Calculated properties

Formula & Symmetry & Functional & ΔE_mix vs. I41/a PbWO₄ and I41/a SrWO₄ [meV per atom] \\
\hline
O₈PbSrW₂ & I4̄ & LDA & -0.165 \\